{"compound": "α-Ga2O3:W (R-3c) with W_Ga on 6.25% of Ga sites, 2.6×10²¹ cm⁻³", "system": "periodic array of neutral dopants, at the undoped r2SCAN lattice, no spin-orbit coupling", "method": "TASK on r2SCAN geometries", "remark": "not checked against measurements", "shift of the valence band edge on doping (aligned at the host's cores) [eV]": -0.088, "spectral weight kept by the valence band edge [%]": 94, "share of the valence band edge on W [%]": 0.3, "spin splitting of the valence band edge (minority minus majority) [eV]": 0.019, "shift of the conduction band edge on doping (aligned at the host's cores) [eV]": 0.154, "spectral weight kept by the conduction band edge [%]": 95}
{"compound": "GaAlAs2 (P-4m2) with C on 12.5% of the Ga sites (1.4×10²¹ cm⁻³)", "system": "ordered alloy, periodic array of neutral dopants, at the undoped r2SCAN lattice, no spin-orbit coupling", "method": "r²SCAN", "remark": "not checked against measurements; its carriers are neither clearly free nor bound", "shift of the valence band edge on doping (aligned at the host's cores) [eV]": -0.020, "spectral weight kept by the valence band edge [%]": 94, "share of the valence band edge on C [%]": 1.0}
{"compound": "P-doped SnO2 (P42/mnm, 2.08% of Sn sites substituted, 5.7×10²⁰ cm⁻³)", "system": "periodic array of neutral dopants, at the undoped r2SCAN lattice, no spin-orbit coupling", "method": "LAK on r2SCAN geometries", "remark": "not checked against measurements", "shift of the valence band edge on doping (aligned at the host's cores) [eV]": 0.048, "spectral weight kept by the valence band edge [%]": 91, "share of the valence band edge on P [%]": 0.0, "shift of the conduction band edge on doping (aligned at the host's cores) [eV]": -0.132, "spectral weight kept by the conduction band edge [%]": 97, "share of the conduction band edge on P [%]": 1.6}
{"compound": "Se-doped Si (Fd-3m, 3.12 at.% substitutional Se, 1.5×10²¹ cm⁻³)", "system": "periodic array of neutral dopants, at the undoped r2SCAN lattice, no spin-orbit coupling", "method": "TASK on r2SCAN geometries", "remark": "not checked against measurements; its carriers are neither clearly free nor bound", "shift of the valence band edge on doping (aligned at the host's cores) [eV]": -0.205, "spectral weight kept by the valence band edge [%]": 94, "share of the valence band edge on Se [%]": 3.9}
{"compound": "Li-doped ZnSe (F-43m, 3.4×10²⁰ cm⁻³, 1.56% of Zn sites substituted)", "system": "periodic array of neutral dopants, at the undoped r2SCAN lattice, no spin-orbit coupling", "method": "r²SCAN", "remark": "not checked against measurements", "shift of the valence band edge on doping (aligned at the host's cores) [eV]": 0.033, "spectral weight kept by the valence band edge [%]": 97, "share of the valence band edge on Li [%]": 0.3, "shift of the conduction band edge on doping (aligned at the host's cores) [eV]": 0.052, "spectral weight kept by the conduction band edge [%]": 98, "share of the conduction band edge on Li [%]": 0.1}
{"compound": "Ce_Mg-doped MgZnO2 (Pmc21) at 6.25% site fraction, 1.3×10²¹ Ce/cm³", "system": "ordered alloy, periodic array of neutral dopants, at the undoped r2SCAN lattice, no spin-orbit coupling", "method": "TASK on r2SCAN geometries", "remark": "not checked against measurements", "shift of the valence band edge on doping (aligned at the host's cores) [eV]": -0.047, "spectral weight kept by the valence band edge [%]": 93, "share of the valence band edge on Ce [%]": 0.1, "spin splitting of the valence band edge (minority minus majority) [eV]": 0.000, "shift of the conduction band edge on doping (aligned at the host's cores) [eV]": -0.105, "spectral weight kept by the conduction band edge [%]": 91}
{"compound": "InAlP2 (P-4m2) with Zn on 12.5% of the Al sites (1.4×10²¹ cm⁻³)", "system": "ordered alloy, periodic array of neutral dopants, at the undoped r2SCAN lattice, no spin-orbit coupling", "method": "HSE06 on r2SCAN geometries", "remark": "not checked against measurements", "shift of the valence band edge on doping (aligned at the host's cores) [eV]": 0.146, "spectral weight kept by the valence band edge [%]": 96, "share of the valence band edge on Zn [%]": 2.1, "shift of the conduction band edge on doping (aligned at the host's cores) [eV]": 0.115, "spectral weight kept by the conduction band edge [%]": 98, "share of the conduction band edge on Zn [%]": 1.8}
{"compound": "AlN:Se (P63mc, [Se] = 3.0×10²¹ cm⁻³, 6.25% of N sites)", "system": "periodic array of neutral dopants, at the undoped r2SCAN lattice, no spin-orbit coupling", "method": "r²SCAN", "remark": "not checked against measurements; the structure may be peculiar to so small a cell", "shift of the valence band edge on doping (aligned at the host's cores) [eV]": 0.056, "spectral weight kept by the valence band edge [%]": 89, "share of the valence band edge on Se [%]": 11, "spin splitting of the valence band edge (minority minus majority) [eV]": 0.024}
{"compound": "Tl-doped InP (F-43m, 3.1×10²⁰ cm⁻³, 1.56% of In sites substituted)", "system": "periodic array of neutral dopants, at the undoped r2SCAN+rVV10 lattice, no spin-orbit coupling", "method": "TASK on r2SCAN geometries", "remark": "not checked against measurements", "shift of the valence band edge on doping (aligned at the host's cores) [eV]": 0.009, "spectral weight kept by the valence band edge [%]": 100, "share of the valence band edge on Tl [%]": 0.5, "shift of the conduction band edge on doping (aligned at the host's cores) [eV]": -0.049, "spectral weight kept by the conduction band edge [%]": 93, "share of the conduction band edge on Tl [%]": 4.9}
{"compound": "2H-MoSe2 (P63/mmc) with F on 1% of the Se sites (3.2×10²⁰ cm⁻³)", "system": "bulk layered crystal, periodic array of neutral dopants, at the undoped r2SCAN+rVV10 lattice, site symmetry m, no spin-orbit coupling", "method": "r2SCAN on r2SCAN+rVV10 geometries", "remark": "not checked against measurements; another form is close in energy, and other methods may prefer it", "shift of the valence band edge on doping (aligned at the host's cores) [eV]": -0.002, "spectral weight kept by the valence band edge [%]": 99, "share of the valence band edge on F [%]": 0.1, "spin splitting of the valence band edge (minority minus majority) [eV]": 0.008, "shift of the conduction band edge on doping (aligned at the host's cores) [eV]": 0.001, "spectral weight kept by the conduction band edge [%]": 92}
{"compound": "F-43m BAs with [Sn_B] = 1.1×10²¹ cm⁻³ (3.12% of B sites)", "system": "periodic array of neutral dopants, at the undoped r2SCAN lattice, no spin-orbit coupling", "method": "HSE06 on r2SCAN geometries", "remark": "not checked against measurements", "shift of the valence band edge on doping (aligned at the host's cores) [eV]": 0.009, "spectral weight kept by the valence band edge [%]": 96, "share of the valence band edge on Sn [%]": 3.2, "shift of the conduction band edge on doping (aligned at the host's cores) [eV]": -0.132, "spectral weight kept by the conduction band edge [%]": 97, "share of the conduction band edge on Sn [%]": 5.3}
{"compound": "F-43m BAs with [Si_As] = 1.1×10²¹ cm⁻³ (3.12% of As sites)", "system": "periodic array of neutral dopants, at the undoped r2SCAN lattice, no spin-orbit coupling", "method": "r²SCAN", "remark": "not checked against measurements", "shift of the valence band edge on doping (aligned at the host's cores) [eV]": 0.116, "spectral weight kept by the valence band edge [%]": 98, "share of the valence band edge on Si [%]": 2.5, "shift of the conduction band edge on doping (aligned at the host's cores) [eV]": 0.067, "spectral weight kept by the conduction band edge [%]": 99, "share of the conduction band edge on Si [%]": 1.0}